Computed values

hybrid DFT (HSE06) gives BaSrIn (1 1 0) (#216) (14.4-Å-thick slab) a computed electronic band gap of 0.0 eV.

HISS predicts that Mg2Rh (Cmcm) has a computed electronic band gap of 0.0 eV.

DFT (PBEsol) predicts that MgCu2In (1 1 0) (#225) (6.6-Å-thick slab) has a computed electronic band gap of 0.0 eV.

DFT (r2SCAN) predicts that cryolite-type Na3ScF6 has a computed electronic band gap of 8.0 eV.